Computed values

LDA predicts that La3Al3Si [Imm2] has a density of states N(E) averaged over approximately E_F ± 0.2 eV of 0.836 states/eV per atom.

PBEsol gives a neutral vacancy on the arsenic sublattice in CdThNAs [R-3m] (32-atom simulation cell) a computed highest occupied to lowest unoccupied eigenvalue gap of 0.000 eV.